compound & symmetry & method & result \\
\hline
CeKTe2 & R-3m & r2SCAN+rVV10 & largest sphere-integrated spin magnetisation 1.04 μB \\
Na6OsO6 & R-3 & r2SCAN & largest sphere-integrated spin magnetisation 0.90 μB \\
GaCmTeO6 & P-31c & r2SCAN & largest sphere-integrated spin magnetisation 6.47 μB; average spin splitting in the highest 1 eV of occupied states 0.006 eV; avg. spin splitting (CBM to CBM + 1 eV) 0.010 eV; stabilization energy of the best altermagnetic state over the best competing magnetic state 0.3 meV per magnetic atom \\
BiGd3O3 & C2/m & r2SCAN & largest sphere-integrated spin magnetisation 6.86 μB \\
Ti2V4As3N3 & C2/c & r2SCAN & largest sphere-integrated spin magnetisation 1.01 μB \\
C14H10CoN8O2 & C2/m & r2SCAN+rVV10 & largest sphere-integrated spin magnetisation 2.57 μB \\
ScMn3Ba4O12 & R-3m & r2SCAN+U & largest sphere-integrated spin magnetisation 2.53 μB \\
Pd8V & I4/mmm & r2SCAN & largest sphere-integrated spin magnetisation 1.05 μB \\
RuCs2Br5Cl & I4mm & r2SCAN+rVV10 & largest sphere-integrated spin magnetisation 1.36 μB \\
Fe2TeSe & P4mm & r2SCAN+rVV10 & largest sphere-integrated spin magnetisation 3.08 μB; stabilization energy of the best altermagnetic state over the best competing magnetic state -194 meV per magnetic atom \\
NiZnMgF6 & P-31c & r2SCAN+U & largest sphere-integrated spin magnetisation 1.77 μB; average spin splitting in the highest 1 eV of occupied states 0.014 eV; avg. spin splitting (CBM to CBM + 1 eV) 0.004 eV; stabilization energy of the best altermagnetic state over the best competing magnetic state 0.3 meV per magnetic atom \\
Fe2La2S5 & Cmc21 & r2SCAN & largest sphere-integrated spin magnetisation 3.39 μB; average spin splitting in the highest 1 eV of occupied states 0.013 eV; avg. spin splitting (CBM to CBM + 1 eV) 0.004 eV; stabilization energy of the best altermagnetic state over the best competing magnetic state 3.0 meV per magnetic atom \\